First-principles data

Within RPBE, the (20-1) face of monoclinic cobalt germanide (Co3Ge4) (C2/m) (remark: on (20−1), next to Ge) is found to have a final-state energy EFS for H2O dissociation (adjacent fragments, RPBE) of 0.29 eV.

LiZr3Al2N (Fd-3m) was studied in DFT-r2SCAN (remark: the magnetic order is undecided), where its magnetic moment equals 0.07 Bohr magnetons per atom.

Within DFT-HSE06, rhombohedral gadolinium lutetium scandium oxide (Gd10Lu3Sc3O24) (R-3) is found to have a theoretical lowest direct bandgap of 5.13 eV and a theoretical band gap with SOC of 5.05 eV.

Within DFT-r2SCAN, the (100) face of orthorhombic rubidium tantalum tungsten nitride (Rb4Ta5W10N20) (Amm2) is found to have a work function Φ of 1.96 eV.

Within DFT-r2SCAN, monoclinic RuAsP (P21/c) is found to have an atomic volume of 15.7 Å³/atom.

Within r2SCAN+rVV10, against HSE06's band edges, H at an interstitial site in orthorhombic indium aluminum antimonide (InAl3Sb4) (Pmn21) is found to have a donor ionisation energy (EC − ED) of 1.19 eV, an acceptor CTL w.r.t. VBM of 0.24 eV, an ionization energy of the deepest defect level, measured from the nearer band edge of 0.24 eV and a formation energy of H_i⁺ at the VBM of 1.57 eV.

triclinic calcium molybdenum selenide (CaMo3Se4) (P-1) was studied in DFT-HSE06, where its theoretical bandgap equals 1.70 eV.

tetragonal Zr5AsSe4 (I4/mmm) was studied in r2SCAN+rVV10, where its magnetic moment equals 0.00 Bohr magnetons per atom.

Bi4As3Se (Pm) was studied in RPBE (remark: on (100)), where its double-layer capacitance (RPBE) equals 16.2 μF/cm² and its E_pzc from RPBE equals -0.85 V.

orthorhombic sodium calcium vanadium oxide (NaCaVO4) (Cmcm) was studied in DFT-r2SCAN, where its EST(h⁺) equals 0.70 eV and its ε_STH − ε_VBM equals 1.78 eV.

Within DFT-HSE06, cubic NaH (sodium hydride) (Fm-3m) is found to have a theoretical lowest direct bandgap of 5.87 eV.

Within r2SCAN+rVV10, orthorhombic CdIn3O5F (I212121) is found to have a formation energy of -1.90 eV atom⁻¹.

Within DFT-r2SCAN, KZr4O2N3 (R-3m) is found to have an atomic volume of 12.9 Å³/atom.

Within r2SCAN+rVV10, orthorhombic platinum tin telluride (PtSnTe) (Pca21) is found to have a theoretical lowest direct bandgap of 0.24 eV.

Fe3RhPtGa (Imm2) was studied in DFT-r2SCAN, where its mass per unit volume equals 11.21 g/cm3, its formation energy with respect to competing phases equals 40 meV atom⁻¹, its cohesion energy equals 5.00 eV atom⁻¹ and its density of states at the Fermi energy equals 0.37 per eV per atom.

Within DFT-r2SCAN, La2TeO6 (P21) is found to have a formation energy of -2.71 eV atom⁻¹.

Within DFT-r2SCAN, trigonal titanium cobalt ruthenium silicide (Ti2CoRu2Si) (P-3m1) is found to have a formation energy of -0.73 eV atom⁻¹.

monoclinic thulium titanium carbide (TmTi31C32) (Cm) was studied in DFT-r2SCAN, where its shear modulus equals 177 GPa and its Young's modulus (Y) equals 426 GPa.

Within r2SCAN+U, Sr2NiIrO6 (Pmn21) is found to have a maximum atomic magnetic moment μ_max of 1.65 μB, a saturation magnetisation μ_0M_s of 0.00 T and a magnetic energy difference ΔE = E_other − EFM (lowest-energy other order) of -35 meV per magnetic atom.

Within DFT-r2SCAN, the (0001) face of hexagonal cobalt silicide (Co3Si) (P63/mmc) is found to have a surface energy γ of 1.72 J/m².

Within DFT-r2SCAN, tetragonal rubidium barium oxide (RbBa4O4) (I4/m) is found to have a shear modulus of 23 GPa and a Young's modulus (Y) of 60 GPa.

Within the RPA on the rivals' mixture (on r2SCAN's orbitals), TbErBr3 (Pbam) is found to have an energy above the mixture of competing phases (RPA) of 15 meV atom⁻¹.

tetragonal Pd-Cu-Au-Zn compound PdCu6Au6Zn3 (P4/mmm) was studied in DFT-r2SCAN, where its formation energy equals -0.13 eV atom⁻¹.

orthorhombic calcium manganese oxide (CaMn2O4) (Fddd) was studied in r2SCAN+U, where its magnetic moment equals 0.00 Bohr magnetons per atom.

rhombohedral Ba8AuTa15O24(PO4)16 (R3) was studied in DFT-HSE06, where its theoretical band gap with SOC equals 2.95 eV.

hexagonal CsMgI3 (cesium magnesium triiodide) (P63/mmc) was studied in DFT-HSE06, where its theoretical bandgap equals 4.05 eV. In experiments on CsMgI3 (P63/mmc), the band gap is 4.8 eV (CsNiCl3 type, approximate value).

orthorhombic Nd2Se2S (Pnma) was studied in r2SCAN+rVV10, where its atomic volume equals 25.5 Å³/atom.

Within DFT-r2SCAN, tetragonal Ir-In-Ga compound Ir2InGa (P4/mmm) is found to have a formation energy of -0.31 eV atom⁻¹.

Within DFT-HSE06, rhombohedral RbHfAsS (R3m) is found to have a theoretical bandgap of 0.98 eV.

tetragonal cadmium gold oxide (CdAu2O4) (I41/a) was studied in DFT-r2SCAN, where its mass per unit volume equals 10.64 g/cm3, its formation energy with respect to competing phases equals -125 meV atom⁻¹ and its cohesion energy equals 3.34 eV atom⁻¹.

Within r2SCAN+rVV10, CaWN2 (P63/mmc) is found to have a magnetic moment of 0.00 Bohr magnetons per atom.

Within DFT-r2SCAN, rhombohedral barium hafnium antimonide (BaHfSb2) (R-3m) is found to have a theoretical bandgap of 0.00 eV.